Task: estimate the r2SCAN+rVV10 result for the reaction Al-N + CH3OH → Al-OCH3 + H-N of one molecule with one Al-N bond in AlN glass (at one 1.9 Å bond picked for a low transition state, with the attacked Al bonded to 4 N, and the leaving N to 5 Al at angles of 85°, 96°, 104° and 133° to the bond, at the transition state) (remark: a learned potential made the glass; other bonds change too; the attacked bond doesn't fully break).
Answer: distance from the attacked Al to the leaving N 2.03 Å, distance from the attacked Al to the molecule's O 2.42 Å, distance from the molecule's O to the transferred H 1.14 Å and distance from the leaving N to the transferred H 1.34 Å